formula  symmetry  case  theory  remark  result
indium gallium zinc oxide (InGaZnO$_4$)  P2/m  O-site vacancy, ordered cation arrangement, at the O site with 3 In and 1 Zn nearest neighbours, mean distance 2.12 Å, net magnetization 0 μB in charge state +2 and 1 μB in charge state +1, metastable structure in charge state +2  HSE06  one charge is never the lowest (negative U); such values missed their lab check  lattice relaxation energy in charge state +2, starting from the relaxed structure of charge state +1 1.00 eV; Huang-Rhys parameter for charge state +2, from the relaxed geometry of charge state +1 51; effective phonon energy at charge +2, +2/+1 configuration coordinate 16 meV; effective phonon energy at charge +1, +2/+1 configuration coordinate 15 meV; luminescence band width at 0 K for capture of a hole by the defect with charge +1 0.39 eV
α-cristobalite SiO2(101) with 4.9 single silanols per nm²  -  C atom (in C6H17HfN2; bonded to 3 H and N; 3.2 Å above the adsorbate-free surface's top heavy atom) of the adsorbed product of the step O-Hf(NEtMe)3* + H2 → O-HfH(NEtMe)2* + HNEtMe (earlier: Hf(NEtMe)4 binds at O-H and loses NEtMe as HNEtMe), coverage 0.61 per nm²  HSE06 ΔSCF on r²SCAN+rVV10 geometries  its lab check passed, but had no case like this; the product may have lower forms  E$_B$(C 1s) (adsorbate-free surface E$_{vac}$ = 0, calibrated to one experimental line) 291.20 eV